Ag₂Ga₂GeO₆ [C2/m, no. 12], holes | r²SCAN + spin-orbit coupling | 600 K Seebeck coefficient when doped to 1e+18 carriers per cubic centimeter 720 uV/K | 600 K Seebeck coefficient when doped to 1e+19 carriers per cubic centimeter 522 uV/K | 600 K Seebeck coefficient when doped to 1e+20 carriers per cubic centimeter 324 uV/K | 600 K Seebeck coefficient when doped to 1e+21 carriers per cubic centimeter 131 uV/K
RbC₄N₅ [P2₁/c, no. 14] | r²SCAN | vibrational free energy at 50 K 121 meV/atom | vibrational free energy at 100 K 118 meV/atom | vibrational free energy at 200 K 105 meV/atom | vibrational free energy at 298 K 86 meV/atom | vibrational free energy at 600 K 1 meV/atom | vibrational free energy at 1000 K -159 meV/atom
K4Hf5O12 [P-3m1], at 600 K | r²SCAN | κL along a in a single 100 nm grain 2.2 W/(m·K) | intragranular κ_lat along the b axis (grain size 100 nm) 2.2 W/(m·K) | lattice thermal conductivity along the c axis within a single 100 nm grain 1.6 W/(m·K)
Cu₂WO₅ [C2/m, no. 12] | r²SCAN | high-frequency edge of the phonon DOS 1002 cm⁻¹ | maximum ωLO(Γ) 1002 cm⁻¹ | average phonon frequency 351 cm⁻¹ | Debye temperature from the mean phonon frequency 674 K | width of the widest forbidden frequency range between phonon bands 208 cm⁻¹ | zero-point energy 65.4 meV/atom